DFT results

When Mo at a (11-24)[1-100] STGB in hcp Ru (Ru-site substitution, solute areal density 1.55 nm⁻²) is calculated with LAK + Landauer transport (remark: the same calculation in r2SCAN missed its lab check on pure metals' clean boundaries; may not be converged), the solute contribution to the specific grain boundary resistance is -0.002 fΩ m², the resistance–area product (RA) is 0.747 fΩ m², the mean electron reflection probability is 56.9 % and the area-normalized Landauer conductance is 0.7614 ×10¹⁵ S/m². When sulfur at a Σ5 (001) twist boundary in body-centered cubic molybdenum (interstitial occupancy, solute areal density of 2.01×10¹⁴ cm⁻²) is calculated with r2SCAN + Landauer transport (remark: this method missed its lab check on pure metals' clean boundaries; may not be converged), the solute contribution to the specific grain boundary resistance is 0.28 fΩ m², the resistance–area product (RA) is 1.40 fΩ m², the mean electron reflection probability is 63.3 % and the area-normalized Landauer conductance is 0.4535 ×10¹⁵ S/m². When W-doped Σ5 (310)[001] symmetric tilt grain boundary in fcc Cu (Cu-site substitution, solute areal density 1.24 nm⁻²) is calculated with r2SCAN + Landauer transport (remark: this method missed its lab check on pure metals' clean boundaries; may not be converged), the solute contribution to the specific grain boundary resistance is 0.254 fΩ m², the resistance–area product (RA) is 0.407 fΩ m², the mean electron reflection probability is 31.8 % and the area-normalized Landauer conductance is 0.7805 ×10¹⁵ S/m². We ran r2SCAN + Landauer transport on phosphorus at the symmetric [1-10] tilt boundary Σ3 (112) of fcc iridium (interstitial occupancy, solute areal density of 5.52×10¹⁴ cm⁻²) (remark: this method missed its lab check on pure metals' clean boundaries; the solute changed the boundary's structure; may not be converged) and found that its solute contribution to the specific grain boundary resistance is 0.098 fΩ m², its resistance–area product (RA) is 0.673 fΩ m², its mean electron reflection probability is 57.3 % and its area-normalized Landauer conductance is 0.8524 ×10¹⁵ S/m². When Cu at the Σ7 (321) symmetric tilt boundary with a [-111] tilt axis in fcc rhodium (Rh-site substitution, solute areal density 3.7 nm⁻²) is calculated with r2SCAN + Landauer transport (remark: this method missed its lab check on pure metals' clean boundaries; may not be converged), the solute contribution to the specific grain boundary resistance is -0.054 fΩ m², the resistance–area product (RA) is 0.449 fΩ m², the mean electron reflection probability is 51.0 % and the area-normalized Landauer conductance is 1.134 ×10¹⁵ S/m². When an interstitial C solute at the asymmetric Σ75 CSL boundary (3 -4 0)/(2 -11 10) (misorientation angle 52.2°) in CsCl-structure RuAl (stability rank 65 (of 125 sites, from the most stable down) by ML interatomic potential, 0.75 solute atoms per nm² of area) is calculated with r2SCAN + Landauer transport (remark: this method missed its lab check on pure metals' clean boundaries), the solute contribution to the specific grain boundary resistance is 0.089 fΩ m², the resistance–area product (RA) is 1.43 fΩ m², the electron reflection coefficient R (mean), (3 -4 0) side incidence is 66.0 %, the electron reflection coefficient R (mean), (2 -11 10) side incidence is 66.1 % and the area-normalized Landauer conductance is 0.4619 ×10¹⁵ S/m². When interstitial B at the Σ7 (321)[-111] symmetric tilt grain boundary in CsCl-type NiAl (segregant areal density 1.09 nm^-2) is calculated with PBEsol + Landauer transport (remark: the same calculation in r2SCAN missed its lab check on pure metals' clean boundaries; may not be converged), the solute contribution to the specific grain boundary resistance is 0.051 fΩ m², the resistance–area product (RA) is 0.761 fΩ m², the mean electron reflection probability is 44.4 % and the area-normalized Landauer conductance is 0.5831 ×10¹⁵ S/m². When interstitial H at the (112)[1-10] symmetric tilt grain boundary in θ-CuAl2 (1.21 solute atoms per nm²) is calculated with r2SCAN + Landauer transport (remark: this method missed its lab check on pure metals' clean boundaries; may include another fault beside the boundary; a lower structure may exist; may not be converged), the solute contribution to the specific grain boundary resistance is 0.056 fΩ m², the resistance–area product (RA) is 0.644 fΩ m², the mean electron reflection probability is 39.0 % and the area-normalized Landauer conductance is 0.6062 ×10¹⁵ S/m². We ran r2SCAN + Landauer transport on an interstitial hydrogen impurity at the (110) twin plane of NiSi (MnP prototype) (segregant areal density 2.94 nm^-2) (remark: this method missed its lab check on pure metals' clean boundaries) and found that its solute contribution to the specific grain boundary resistance is 0.030 fΩ m², its resistance–area product (RA) is 1.20 fΩ m², its mean electron reflection probability is 42.1 % and its area-normalized Landauer conductance is 0.3503 ×10¹⁵ S/m².